Computed values

Crystal  System  Functional  Remark  Isotropic hyperfine coupling constant of ¹⁷⁷Hf [MHz]  ¹⁷⁷Hf dipolar HFC A_dip (A∥ = A_iso + 2A_dip) [MHz]
monoclinic hafnium dioxide  Ag interstitial defect (Ag_i), charge 0, spin 1/2, about C1 symmetry, nucleus: Hf with 7 O at 2.06 to 2.27 Å and 1 Ag at 2.75 Å, 2.75 Å from the atom with the most spin  PBEsol on HSE06 geometries  hardly checked against measurements for such a metal; this charge is never the stable one; the orbital term is left out, and may be large; the isotropic part lacks core polarization  7.80  4.10